Simulation summary

short-circuited Fe/PbTiO$_3$/Fe heterostructure (tetragonal P4mm film, all layers (001)-oriented), thickness 17 cation planes, terminated by TiO$_2$, body-centered cubic iron strained to match the ferroelectric, abrupt junctions, single-domain state
functional: r2SCAN+rVV10
remark: not checked against measurements; carriers spilled into the film in r2SCAN+rVV10, so barriers and fields reflect a pinned band edge, not the interface
internal electric field along the film normal (positive along the polarization): -1.3 MV/cm

a shorted capacitor of wurtzite GaN (0001) between NiO2-ended LaNiO3(001) electrodes, 8 cation planes thick, cubic perovskite LaNiO3 strained to fit the film, single domain
functional: LDA on r2SCAN+rVV10 geometries
remark: not checked against measurements; an electrode reconstructed; an interface reacted; sensitive to spin
internal electric field along the film normal (positive along the polarization): -0.3 MV/cm

a shorted capacitor of polar (Pca21) ZrO2 (001) between Mo(110) electrodes, 8 cation planes thick, bcc Mo strained to fit the film, abrupt single-domain model, polarization counted from cubic fluorite, with 1/2 O removed and 1/2 F added for each outermost cation at its top interface, polarized away from the top interface
functional: r2SCAN+rVV10
remark: not checked against measurements
internal electric field along the film normal (positive along the polarization): 0.2 MV/cm

short-circuited W(110)/Hf$_{0.5}$Zr$_{0.5}$O$_2$(001)/W(110) capacitor with a polar Pca2_1 film, 8 cation planes thick, ordered alloy, bcc W strained to fit the film, abrupt single-domain model, polarization counted from cubic fluorite, with V in place of all the outermost cations and 1/2 O added for each outermost cation at its top interface, polarized toward the top interface
functional: LDA on r2SCAN+rVV10 geometries
remark: not checked against measurements; sensitive to spin
internal electric field along the film normal (positive along the polarization): 5.0 MV/cm

short-circuited Mo(110)/Hf$_{0.5}$Zr$_{0.5}$O$_2$(001)/Mo(110) capacitor with a polar Pca2_1 film, 8 cation planes thick, ordered alloy, bcc Mo strained to fit the film, abrupt single-domain model, polarization counted from cubic fluorite, with 1 O removed for each outermost cation at its top interface, polarized away from the top interface
functional: TASK on r2SCAN+rVV10 geometries
remark: not checked against measurements
internal electric field along the film normal (positive along the polarization): 2.0 MV/cm

shorted SrNbO$_3$(001)/KNbO$_3$(001)/SrNbO$_3$(001) MFM stack (tetragonal P4mm ferroelectric, NbO$_2$ electrode termination), 17 cation planes thick, ending in KO, cubic perovskite SrNbO3 strained to fit the film, started as one domain, polarity named as it started
functional: PBEsol on r2SCAN+rVV10 geometries
remark: not checked against measurements; the film split into two opposed domains, so its polarization and field are only means; sensitive to the k-mesh; carriers spilled into the film in r2SCAN+rVV10, so barriers and fields reflect a pinned band edge, not the interface; rough, as the potential in the film isn't linear
internal electric field along the film normal (positive along the polarization): 0.0 MV/cm

short-circuited TiN(111)/Hf$_{0.5}$Zr$_{0.5}$O$_2$(001)/TiN(111) capacitor with a polar Pca2_1 film and Ti-terminated electrodes, ordered alloy slab spanning 8 cation planes, NaCl-structure TiN constrained to the film's in-plane lattice, one domain, abrupt interfaces, 1/2 extra oxygen per outermost cation at the top interface, P referenced to cubic fluorite and pointing away from that interface
functional: LDA on r2SCAN+rVV10 geometries
remark: not checked against measurements; the film became distorted at an interface
internal electric field along the film normal (positive along the polarization): -2.0 MV/cm

Pt(111)/w-Al$_{0.67}$Sc$_{0.33}$N(0001)/Pt(111) capacitor in short circuit, 8-cation-plane film, zigzag-chain ordered alloy, fcc Pt electrodes strained in-plane to match the film, sharp interfaces, single domain, W monolayer in place of the interfacial Pt plane of the top electrode, P directed toward the top interface
functional: RPBE on r2SCAN+rVV10 geometries
remark: not checked against measurements; an electrode reconstructed
internal electric field along the film normal (positive along the polarization): -1.4 MV/cm

(0001)-oriented wurtzite-type Al$_{0.67}$Sc$_{0.33}$N between Ru(0001) electrodes at zero bias, 8 cation planes thick, ordered alloy with zigzag chains of the rarer cation, hcp Ru strained to fit the film, abrupt single-domain model, with 2/3 N added for each outermost cation at its top interface, polarized toward the top interface
functional: LDA on r2SCAN+rVV10 geometries
remark: not checked against measurements
internal electric field along the film normal (positive along the polarization): 3.7 MV/cm

(0001)-oriented wurtzite-type Al$_{0.75}$Y$_{0.25}$N between Zr(0001) electrodes at zero bias, 8-cation-layer film, minority cations ordered in zigzag chains, hcp-Zr electrodes strained to the film lattice, monodomain
functional: RPBE on r2SCAN+rVV10 geometries
remark: not checked against measurements; an interface reacted; a band edge is near the Fermi level in r2SCAN+rVV10, so carriers may spill into the film
internal electric field along the film normal (positive along the polarization): 6.2 MV/cm

Mo(110)/w-Al$_{0.67}$Sc$_{0.33}$N(0001)/Mo(110) capacitor in short circuit, 8 cation planes thick, ordered alloy with zigzag chains of the rarer cation, bcc Mo strained to fit the film, single domain, with In in place of all the outermost cations at its top interface, polarized toward the top interface
functional: PBEsol on r2SCAN+rVV10 geometries
remark: not checked against measurements; an interface reacted
internal electric field along the film normal (positive along the polarization): 1.2 MV/cm

short-circuited TaN(111)/Hf$_{0.5}$Zr$_{0.5}$O$_2$(001)/TaN(111) capacitor with a polar Pca2_1 film and Ta-terminated electrodes, ordered-alloy film of 8 cation layers, rocksalt TaN strained to the film lattice, monodomain with sharp interfaces, P relative to cubic fluorite, 1/2 O added per outermost cation at the top interface, P directed toward the top electrode
functional: LDA on r2SCAN+rVV10 geometries
remark: not checked against measurements; an electrode reconstructed
internal electric field along the film normal (positive along the polarization): 0.6 MV/cm

a shorted capacitor of wurtzite ZnO (0001) between WSi2(110) electrodes, 8 cation planes thick, tetragonal WSi2 strained to fit the film, abrupt single-domain model
functional: RPBE on r2SCAN+rVV10 geometries
remark: not checked against measurements; the electrode is strained by up to 5.8%; carriers spilled into the film in r2SCAN+rVV10, so barriers and fields reflect a pinned band edge, not the interface
internal electric field along the film normal (positive along the polarization): 5.5 MV/cm

WZ Al$_{0.86}$Sc$_{0.14}$N(0001) between Mo-terminated MoN(0001) plates with no voltage across them, 8 cation monolayers, alloy ordered with zigzag chains of the minor cation, misfit taken up by straining the NiAs-type MoN, atomically abrupt interfaces, no domain walls
functional: LDA on r2SCAN+rVV10 geometries
remark: not checked against measurements
internal electric field along the film normal (positive along the polarization): 3.2 MV/cm

short-circuited NbN(111)/Hf$_{0.5}$Zr$_{0.5}$O$_2$(001)/NbN(111) capacitor with a polar Pca2_1 film and Nb-terminated electrodes, 8 cation layers, ordered alloy, rock-salt NbN strained to match the film, abrupt interfaces, single domain, polarization referenced to cubic fluorite
functional: PBEsol on r2SCAN+rVV10 geometries
remark: not checked against measurements; an electrode reconstructed; a band edge may be pinned at the Fermi level
internal electric field along the film normal (positive along the polarization): -2.4 MV/cm

short-circuited Re(0001)/HfO$_2$(001)/Re(0001) capacitor with a polar Pca2_1 film, 8-cation-layer monodomain film, sharp interfaces, hcp Re electrodes strained to the film lattice, P referenced to cubic fluorite
functional: TASK on r2SCAN+rVV10 geometries
remark: not checked against measurements; the electrode is strained by up to 5.3%
internal electric field along the film normal (positive along the polarization): 8.3 MV/cm

metal–ferroelectric–metal stack (P4mm PbTiO$_3$ (001) film, NiAl (001) electrodes with Ni termination, short-circuited), N = 16 cation planes, terminations TiO$_2$ (bottom) and PbO (top), NiAl electrodes, CsCl structure, in-plane lattice set by the film, sharp interfaces, single domain, P toward the top interface
functional: LDA on r2SCAN+rVV10 geometries
remark: not checked against measurements; a band edge may be pinned at the Fermi level
internal electric field along the film normal (positive along the polarization): -1.8 MV/cm

HfO$_2$ (tetragonal, P42/nmc, (100) orientation) between the Ta-terminated (111) faces of two TaN electrodes shorted together, single-domain abrupt model, 8 cation planes, clamped to the polar phase's lattice, pseudocubic indices, fourfold axis in-plane along the polar phase's long axis, rock-salt TaN strained to the film
functional: RPBE on r2SCAN+rVV10 geometries
remark: not checked against measurements; an electrode reconstructed
magnitude of E$_⊥$ in the film: 0.1 MV/cm

short-circuited Au/KNbO$_3$/Au heterostructure (tetragonal P4mm film, all layers (001)-oriented), abrupt interfaces, fcc Au strained to match a single-domain film of 16 cation planes, NbO$_2$-terminated below and KO-terminated above, P$_{up}$ state formed spontaneously from P$_{down}$
functional: LDA on r2SCAN+rVV10 geometries
remark: not checked against measurements; sensitive to the k-mesh; a band edge is near the Fermi level in r2SCAN+rVV10, so carriers may spill into the film
internal electric field along the film normal (positive along the polarization): 3.8 MV/cm

a shorted capacitor of polar (Pca21) Hf0.5Zr0.5O2 (111) between Pt(111) electrodes, 6 cation planes thick, ordered alloy, fcc Pt strained to fit the film, abrupt single-domain model, polarization counted from cubic fluorite, with La in place of all the outermost cations and 1/2 O removed for each outermost cation at its top interface, polarized toward the top interface
functional: r2SCAN+rVV10
remark: not checked against measurements; an electrode reconstructed
internal electric field along the film normal (positive along the polarization): 3.6 MV/cm

shorted capacitor of polar (Pca21) Hf0.5Zr0.5O2 (001) on Ti-ended TiN(111) and under Ta(110), 8 cation planes thick, ordered alloy, rock-salt TiN and bcc Ta strained to fit the film, abrupt single-domain model, polarization counted from cubic fluorite, polarized away from the top interface
functional: RPBE on r2SCAN+rVV10 geometries
remark: not checked against measurements; the film became distorted at an interface
internal electric field along the film normal (positive along the polarization): -3.4 MV/cm

(0001)-oriented wurtzite-type Ga$_{0.67}$Sc$_{0.33}$N between Re(0001) electrodes at zero bias, 8-cation-layer film, minority cations ordered in zigzag chains, hcp-Re electrodes strained to the film lattice, monodomain
functional: PBEsol on r2SCAN+rVV10 geometries
remark: not checked against measurements; an interface reacted
internal electric field along the film normal (positive along the polarization): 0.7 MV/cm

a shorted capacitor of polar (Pca21) Hf0.5Zr0.5O2 (001) on Ti-ended TiN(111) and under Al(111), 8 cation planes thick, ordered alloy, rock-salt TiN and fcc Al strained to fit the film, abrupt single-domain model, polarization counted from cubic fluorite, polarized toward the top interface
functional: PBEsol on r2SCAN+rVV10 geometries
remark: not checked against measurements; the top electrode is strained by up to 6.9%; an electrode reconstructed
internal electric field along the film normal (positive along the polarization): 3.8 MV/cm

Rh(111)/w-Ga$_{0.67}$Sc$_{0.33}$N(0001)/Rh(111) capacitor in short circuit, t$_{FE}$ = 8 cation layers, ordered alloy (minority-cation zigzag chains), Rh (fcc) strained to the FE, abrupt interfaces, single domain
functional: PBEsol on r2SCAN+rVV10 geometries
remark: not checked against measurements
internal electric field along the film normal (positive along the polarization): 1.6 MV/cm

short-circuited Ru(0001)/Hf$_{0.5}$Zr$_{0.5}$O$_2$(111)/Ru(0001) capacitor with a polar Pca2_1 film, 6 cation planes thick, ordered alloy, hcp Ru strained to fit the film, abrupt single-domain model, polarization counted from cubic fluorite, with Mo in place of all the outermost cations and 1 O added for each outermost cation at its top interface, polarized toward the top interface
functional: TASK on r2SCAN+rVV10 geometries
remark: not checked against measurements; rough, as the potential in the film isn't linear; the film became distorted at an interface
internal electric field along the film normal (positive along the polarization): 2.9 MV/cm